## the reaction Mo(acac)3* → Mo(acac)2* + acac* on Mo(110) precovered with 3.4 C2H5 per nm², 1.75 nm² cell, acac: acetylacetonate
harmonic transition-state theory on RPBE//rev-vdW-DF2 results
remark: may be too fast, as any rise to the separated fragments isn't counted
log10 of the probability of reaction per impinging gas molecule at 300 °C, provided the layer does not block it: -30.5

## reaction Ir(C2H4)2(Cp)* → Ir(C2H4)2* + (Cp)* on Ir(211) precovered with 1.6 (Cp) per nm², cell cross-section 1.82 nm^2
harmonic transition-state theory on r2SCAN+rVV10//rev-vdW-DF2 results
remark: the same calculation in rev-vdW-DF2 missed its lab check on clean surfaces' barriers; the barrier may be too high, as the path starts above the reactants' lowest state; the saddle has no imaginary mode on a rigid slab; may be too fast, as any rise to the separated fragments isn't counted
log10 of the probability of reaction per impinging gas molecule at 300 °C, provided the layer does not block it: 0.0

## reaction Rh(hfac)(CO)2* → Rh(hfac)(CO)* + CO* on Rh(211) precovered with 5.6 O per nm², 1.78 nm² cell, hfac: hexafluoroacetylacetonate
harmonic transition-state theory on RPBE//rev-vdW-DF2 results
remark: may be too fast, as any rise to the separated fragments isn't counted
log10 of the probability of reaction per impinging gas molecule at 300 °C, provided the layer does not block it: -10.5

## reaction NiCp(NO)* → Ni(NO)* + (Cp)* on Ni-terminated δ-Ni2Si(100) (axes b < a < c) precovered with 3.8 Cl per nm², cell cross-section 1.05 nm^2
harmonic transition-state theory on rev-vdW-DF2 results
remark: this method missed its lab check on clean surfaces' barriers; the barrier may be too high, as the path starts above the reactants' lowest state; the layer rearranges into a higher form than its reference, and a lower one may exist; may be too fast, as any rise to the separated fragments isn't counted
log10 of the probability of reaction per impinging gas molecule at 300 °C, provided the layer does not block it: 0.0

## SiH2I2* → SiH2I* + I* on Cl-precovered, Si-terminated TaSi2(10-12) (9.2 Cl/nm²), cell cross-section 1.53 nm^2
harmonic transition-state theory on rev-vdW-DF2 results
remark: this method missed its lab check on clean surfaces' barriers; the layer has a lower arrangement that the search missed; the barrier may be too high, as the path starts above the reactants' lowest state; the surface itself rearranges; counts from the reactant's rearranged layer; the top may be too high, as its layer is in a higher form than the reactant's; may include a further rebuilding of the surface; the layer is metastable; DFT didn't follow the whole path
log10 of the probability of reaction per impinging gas molecule at 300 °C, provided the layer does not block it: -24.1

## bond cleavage in HCHO* to yield CH2* and O* on Ru(0001) with an acetylacetonate adlayer of 2.5 ligands nm⁻², 1.59 nm² cell, acac: acetylacetonate
harmonic transition-state theory on r2SCAN+rVV10//rev-vdW-DF2 results
remark: the same calculation in rev-vdW-DF2 missed its lab check on clean surfaces' barriers; the barrier may be too high, as the path starts above the reactants' lowest state; any barrier to entering the layer is left out
log10 of the probability of reaction per impinging gas molecule at 300 °C, provided the layer does not block it: -0.1

## Al(N(CH3)2)3* → Al(N(CH3)2)2* + N(CH3)2* on the Al-terminated (100) surface of RuAl with 11.2 F/nm² preadsorbed, cell cross-section 1.61 nm^2
harmonic transition-state theory on RPBE//rev-vdW-DF2 results
remark: the barrier may be too high, as the path starts above the reactants' lowest state; the layer rearranges into a higher form than its reference, and a lower one may exist; the search may have missed a lower arrangement of the layer; any barrier to entering the layer is left out; may be too fast, as any rise to the separated fragments isn't counted
log10 of the probability of reaction per impinging gas molecule at 300 °C, provided the layer does not block it: -5.2

## MoCl5* → MoCl4* + Cl* on H-precovered, Si-terminated Mo3Si(110) (14.8 H/nm²), cell cross-section 1.35 nm^2
harmonic transition-state theory on r2SCAN+rVV10//rev-vdW-DF2 results
remark: the same calculation in rev-vdW-DF2 missed its lab check on clean surfaces' barriers; the layer rearranges into a higher form than its reference, and a lower one may exist; a lower path, on which other bonds change too, may exist; any barrier to entering the layer is left out; may be too fast, as any rise to the separated fragments isn't counted
log10 of the probability of reaction per impinging gas molecule at 300 °C, provided the layer does not block it: 0.0

## SiI3OCH(CH3)2(ads) → CH3CH(CH3)O(ads) + SiI3(ads) on C49-TiSi2(021) (Si termination, a < c < b)
harmonic transition-state theory on RPBE//rev-vdW-DF2 results
remark: only an estimate, as no saddle converged; further bonds break past the saddle
log10 of the fraction of gas-phase collisions with the surface that lead to reaction at 300 °C: -15.8

## reaction SiH3N(CH3)2* → N(CH3)2* + SiH3* on Ru/Si-terminated CsCl-type RuSi(110) precovered with 12.3 O per nm², cell cross-section 0.97 nm^2
harmonic transition-state theory on RPBE//rev-vdW-DF2 results
remark: the surface itself rearranges; counts from the reactant's rearranged layer; the top may be too high, as its layer is in a higher form than the reactant's; the search may have missed a lower arrangement of the layer; may include a further rebuilding of the surface; may be too fast, as any rise to the separated fragments isn't counted
log10 of the probability of reaction per impinging gas molecule at 300 °C, provided the layer does not block it: -32.9

## reaction Si2Cl6* → 2 SiCl3* on Si-terminated CoSi2(111) precovered with 3.4 acac per nm², 1.49 nm² cell, acac: acetylacetonate
harmonic transition-state theory on RPBE//rev-vdW-DF2 results
remark: the layer has a lower arrangement that the search missed; counts from the reactant's rearranged layer; the top may be too high, as its layer is in a higher form than the reactant's; the barrier may be too low, as DFT didn't follow the whole path; may be too fast, as any rise to the separated fragments isn't counted
log10 of the probability of reaction per impinging gas molecule at 300 °C, provided the layer does not block it: -20.3

## SiH2Cl2* → SiH2Cl* + Cl* on F-precovered, Si-terminated NbSi2(10-12) (16.3 F/nm²), cell cross-section 1.53 nm^2
harmonic transition-state theory on rev-vdW-DF2 results
remark: this method missed its lab check on clean surfaces' barriers; the layer has a lower arrangement that the search missed; the barrier may be far too high, as the path may not begin at the reactant's lowest pose; the surface itself rearranges; counts from the reactant's rearranged layer; the top may be too high, as its layer is in a higher form than the reactant's; may include a further rebuilding of the surface
log10 of the probability of reaction per impinging gas molecule at 300 °C, provided the layer does not block it: -49.0

## the reaction Al(CH3)2Cl* → Al(CH3)Cl* + CH3* on Al-terminated γ-TiAl(110) precovered with 8.8 Cl per nm², 1.37 nm² cell
harmonic transition-state theory on optB88-vdW//rev-vdW-DF2 results
remark: the same calculation in rev-vdW-DF2 missed its lab check on clean surfaces' barriers; the layer has a lower arrangement that the search missed; the barrier may be far too high, as the path may not begin at the reactant's lowest pose; the saddle has no imaginary mode on a rigid slab; the surface itself rearranges; counts from the reactant's rearranged layer; the top may be too high, as its layer is in a higher form than the reactant's; the search may have missed a lower arrangement of the layer; may include a further rebuilding of the surface; the layer is metastable; the saddle is mainly another motion than the bond's breaking; may be too fast, as any rise to the separated fragments isn't counted
log10 of the probability of reaction per impinging gas molecule at 300 °C, provided the layer does not block it: -21.9

## ScCl3* → ScCl2* + Cl* on Al/Sc-terminated Al3Sc(111) with 8.6 preadsorbed CH3 per nm², cell cross-section 1.16 nm^2
harmonic transition-state theory on rev-vdW-DF2 results
remark: this method missed its lab check on clean surfaces' barriers; any barrier to entering the layer is left out; only an estimate, as no saddle converged; may be too fast, as any rise to the separated fragments isn't counted
log10 of the probability of reaction per impinging gas molecule at 300 °C, provided the layer does not block it: -7.4

## reaction SiH3N(CH3)2* → SiH2N(CH3)2* + H* on Si-terminated PtSi(011) (axes b < a < c) precovered with 3.8 N(CH3)2 per nm², cell cross-section 1.58 nm^2
harmonic transition-state theory on r2SCAN+rVV10//rev-vdW-DF2 results
remark: the same calculation in rev-vdW-DF2 missed its lab check on clean surfaces' barriers; any barrier to entering the layer is left out; may be too fast, as any rise to the separated fragments isn't counted
log10 of the probability of reaction per impinging gas molecule at 300 °C, provided the layer does not block it: -2.6

## reaction Ni(dmap)2* → Ni(CH3N(CH3)CHCH(CH3)O)(dmap)* + H* on Ni/Si-terminated NiSi(111) precovered with 2.6 N(CH3)2 per nm², 1.54 nm² cell, dmap: 1-dimethylamino-2-propoxide
harmonic transition-state theory on optB88-vdW//rev-vdW-DF2 results
remark: the same calculation in rev-vdW-DF2 missed its lab check on clean surfaces' barriers; the layer rearranges into a higher form than its reference, and a lower one may exist; any barrier to entering the layer is left out; may be too fast, as any rise to the separated fragments isn't counted
log10 of the probability of reaction per impinging gas molecule at 300 °C, provided the layer does not block it: 0.0